Computed values

O_i in amorphous InGaZnO4 with a low mass density of 5.53 g/cm³, Fermi energy at E_C, chemical potential set by ½O2; DD-PBE0 (remark: a learned potential made the glass; not checked against measurements, and a related check on crystals missed); formation energy standard deviation among defect sites, charge 0: 0.26 eV; formation energy standard deviation among defect sites, charge -2: 0.43 eV
one H sitting in an O vacancy of amorphous In-Zn oxide having In:Zn = 2:1, n-type limit (E_F at the CBM), references ½O2 and ½H2; hybrid DFT (HSE06) (remark: a learned potential made the glass; not checked against measurements; some of its traps are shallow in r2SCAN, and may ionise in a larger cell); formation energy standard deviation among defect sites, charge -1: 0.71 eV
Cl on O's site in amorphous In-Ga-Zn oxide (In:Ga:Zn = 2:3:1), Fermi level at the conduction band minimum, against ½Cl2 and ½O2; HISS (remark: a learned potential made the glass; not checked against measurements); formation energy standard deviation among defect sites, charge +1: 0.41 eV
Cl interstitial in amorphous Ga-Zn-O (Ga:Zn = 1:5), Fermi energy at E_C, chemical potential set by ½Cl2; hybrid DFT (HSE06) (remark: a learned potential made the glass; not checked against measurements); formation energy standard deviation among defect sites, charge -1: 0.33 eV
F interstitial in amorphous In-Zn-O (In:Zn = 5:1), Fermi energy at E_C, chemical potential set by ½F2; hybrid DFT (HSE06) (remark: a learned potential made the glass; not checked against measurements); formation energy standard deviation among defect sites, charge -1: 0.28 eV
O interstitial in amorphous In-Zn-O (In:Zn = 1:3), Fermi energy at E_C, chemical potential set by ½O2; HISS (remark: a learned potential made the glass; not checked against measurements, and a related check on crystals missed); formation energy standard deviation among defect sites, charge 0: 0.15 eV; formation energy standard deviation among defect sites, charge -2: 0.29 eV
interstitial H in amorphous In-Ga-Zn oxide (In:Ga:Zn = 1:1:2), Fermi level at the conduction band minimum, against ½H2; hybrid DFT (HSE06) (remark: a learned potential made the glass; not checked against measurements); formation energy standard deviation among defect sites, charge +1: 0.22 eV; σ(E_form) over sites (q = -1, hydride only at q = -1): 0.28 eV
O-site Cl dopant in amorphous InGaZnO (In/Ga/Zn = 5/1/3), n-type limit (E_F at the CBM), references ½Cl2 and ½O2; DD-PBE0 (remark: a learned potential made the glass; not checked against measurements; some sites trap no further electrons); formation energy standard deviation among defect sites, charge +1: 0.82 eV
amorphous indium gallium zinc oxide (In:Ga:Zn = 3:2:1 in atomic ratio) with interstitial hydrogen, Fermi energy at E_C, chemical potential set by ½H2; DD-PBE0 (remark: a learned potential made the glass; not checked against measurements; some of its traps are shallow in r2SCAN, and may ionise in a larger cell); formation energy standard deviation among defect sites, charge -1: 0.45 eV
amorphous indium gallium zinc oxide (In:Ga:Zn = 4:1:1 in atomic ratio) with interstitial oxygen, Fermi energy at E_C, chemical potential set by ½O2; hybrid DFT (HSE06) (remark: a learned potential made the glass; not checked against measurements, and a related check on crystals missed); formation energy standard deviation among defect sites, charge 0: 0.27 eV; formation energy standard deviation among defect sites, charge -2: 0.39 eV
Cl interstitial in amorphous In-Ga-O (In:Ga = 2:1), Fermi energy at E_C, chemical potential set by ½Cl2; HISS (remark: a learned potential made the glass; not checked against measurements); formation energy standard deviation among defect sites, charge -1: 0.40 eV
H interstitial in amorphous In-Ga-O (In:Ga = 1:5), Fermi energy at E_C, chemical potential set by ½H2; HISS (remark: a learned potential made the glass; not checked against measurements; some of its traps are shallow in r2SCAN, and may ionise in a larger cell); formation energy standard deviation among defect sites, charge -1: 0.34 eV
substitutional fluorine impurity (F_O) in an amorphous oxide of In and Ga in the atomic ratio 1:1, n-type limit (E_F at the CBM), references ½F2 and ½O2; hybrid DFT (HSE06) (remark: a learned potential made the glass; not checked against measurements; some sites trap no further electrons; some of its traps are shallow in r2SCAN, and may ionise in a larger cell); formation energy standard deviation among defect sites, charge -1: 0.58 eV
one H sitting in an O vacancy of amorphous Ga-Zn oxide having Ga:Zn = 1:2, n-type limit (E_F at the CBM), references ½O2 and ½H2; HISS (remark: a learned potential made the glass; not checked against measurements; some of its traps are shallow in r2SCAN, and may ionise in a larger cell); formation energy standard deviation among defect sites, charge -1: 0.46 eV
O-site N dopant in amorphous InGaZnO (In/Ga/Zn = 2/1/2), n-type limit (E_F at the CBM), references ½N2 and ½O2; hybrid DFT (HSE06) (remark: a learned potential made the glass; not checked against measurements, and a related check on crystals missed; a single hole may be bound too weakly); formation energy standard deviation among defect sites, charge 0: 0.14 eV
O-site F dopant in amorphous InGaZnO (In/Ga/Zn = 4/2/3), n-type limit (E_F at the CBM), references ½F2 and ½O2; HSE06 (relaxed in HSE06) (remark: a learned potential made the glass; not checked against measurements; some of its traps are shallow in r2SCAN, and may ionise in a larger cell); formation energy standard deviation among defect sites, charge -1: 0.46 eV